Calculated properties

TM predicts that tetragonal ZrO₂ (uniaxial strain ε = +3% along [100]) has a computed bandgap energy of 3.98 eV. When unstrained ZrO2 (tetragonal, P42/nmc) is measured, the band gap is 5.8 eV. GW (G₀W₀@HSE06) gives 4H-Ge (P63/mmc) (-2.4% uniaxial strain along [11-20], other dimensions held) a computed bandgap energy of 0.77 eV. QSGW predicts that Li₂TiF₆ (P3̄1m) has a computed bandgap energy of 10.53 eV. AM05 gives In₄As₃Bi (P4̄3m) a computed bandgap energy of 0.00 eV. r2SCAN gives Si7C (P-4m2) (+1% biaxial strain in the (001) plane, other dimensions held) a computed bandgap energy of 0.00 eV. LDA predicts that PbFCl-type SrFI (constrained to the BaFI lattice) has a computed bandgap energy of 3.93 eV. DD-r2SCANH predicts that AlAsO4 (I41/amd) has a computed bandgap energy of 6.57 eV. revTPSS gives MgBeSn₂P₂As₂ (P1) (under biaxial strain of +2% in the (001) plane) a computed bandgap energy of 0.87 eV.